gaseous CoFCl⁺, quintet, cation of: chlorofluorocobalt by ωB97X-D3(BJ) -> Co-F distance 1.676 Å, Co-Cl distance 2.013 Å, Cl-Co-F angle 180 degrees
gaseous CoF4⁻, quintet, anion of: cobalt tetrafluoride by ωB97X-D3(BJ) -> Co-F distance (center to ligand) 1.804 Å, smallest F-Co-F angle 103 degrees, largest F-Co-F angle 114 degrees